Computed values

low-density amorphous structure of InGaZnO<sub>4</sub> at 4.75 grams per cubic centimetre, Zn atom (neighbours O at 2.01, 2.04, 2.10 and 2.10 Å; H at 1.84 and 2.00 Å; nearest metal In at 2.97 Å; 1.84 Å from the defect) at an O vacancy holding two H (charge 0; as two H on metals; the missing O was bonded to 2 In, 1 Ga and 1 Zn; nearest metals Zn at 2.0 Å, Ga at 2.4 Å, In at 2.5 Å, In at 2.5 Å and Ga at 3.3 Å)
functional: LAK on r²SCAN geometries
remark: such values missed their lab check; a learned potential made the glass; the sign means little, as η is near 1
⁶⁷Zn quadrupole coupling constant (C_Q): 8.8 MHz
quadrupolar asymmetry parameter η<sub>Q</sub>: 0.93